Calculated properties

With BEEF-vdW, we obtain for C2As2F12N2Te4 (space group P21/c) (at 2 GPa) a volume per atom of 18.3 Å3/atom.

Calculations on tetragonal SnHgZn2S4 (space group I-42m) ((001) plane strained biaxially by -1%) with GGA-PBEsol (remark: doubtful) yield a CBM effective mass of 0.61 m_0.

Calculations on tetragonal SrCu4Sb4 (space group I4/m) (cell parameters taken from SrAu4Sb4) with GGA-PBEsol yield a D(E) averaged from about 0.2 eV below to about 0.2 eV above EF of 0.413 states/eV per atom.

Calculations on Nb4CrCuB4 (space group P4/m) with r²SCAN yield a volume per atom of 11.4 Å3/atom.

With GGA-PBEsol, we obtain for orthorhombic Co4CuNiAl2 (space group Cmmm) a volume per atom of 11.1 Å3/atom.

Calculations on AlB2N3 (space group Cm) (at 3 GPa) with r2SCAN+rVV10 yield a volume per atom of 8.8 Å3/atom.

With HSE06+D3, we obtain for monoclinic C10H6Al2F4N4 (space group C2/m) (cell parameters taken from C10H6Ga2F4N4) a calculated E_gap of 5.02 eV.

With LDA, we obtain for β-quartz SiO2 (uniaxial strain ∥ [0001]: -1.6%) a total energy per atom referenced to zero strain of 1.080 meV atom⁻¹ and a uniaxial stress (tension positive) of -1.485 GPa.

Calculations on trigonal Pb2Sc2S3Po2 (space group P-3m1) with MS0 (remark: doubtful: it includes the strain energy of another functional's geometry) yield a heat of formation of -0.93 eV/atom.

With OFR2, we obtain for tetragonal ScTaMn4 (space group P4/mmm) (remark: doubtful) a D(E) averaged from about 0.2 eV below to about 0.2 eV above EF of 1.008 states/eV per atom, a spin polarization near EF of 16.81 % and a largest atomic spin magnetic moment of 2.506 μB.

Calculations on Fe2Ir2Co2GaSi (space group P-4m2) with LDA (remark: doubtful) yield a MAE (positive for easy axis) of -0.313 meV atom⁻¹ and a magnetocrystalline anisotropy constant K (K > 0 for an easy axis) of -4.238 MJ/m³.

With GGA-PBEsol, we obtain for orthorhombic USb2 (space group Pnma) (remark: without LO-TO splitting) a highest optical phonon frequency at Γ of 164 cm⁻¹.

With vdW-DF-C09, we obtain for monoclinic YAlCl6 (space group C2) (remark: doubtful: it includes the strain energy of another functional's geometry) a heat of formation of -2.33 eV/atom.

With rev-vdW-DF2, we obtain for a nanosheet of PdNb2Se6 a D(E) averaged from about 0.2 eV below to about 0.2 eV above EF of 0.211 states/eV per atom.

With r²SCAN, we obtain for tetragonal CaCoAgSi2 (space group I-4m2) a C13 of 67.02 GPa, a C33 of 189.8 GPa, a C44 of 63.91 GPa, a largest atomic spin magnetic moment of 1.501 μB, a VRH Poisson's ratio of 0.242 and a longitudinal sound speed in the polycrystalline material of 5.903 km/s.

Calculations on hexagonal YPt2Sn (space group P63/mmc) with AM05 (remark: doubtful: it includes the strain energy of another functional's geometry) yield a heat of formation of -1.00 eV/atom.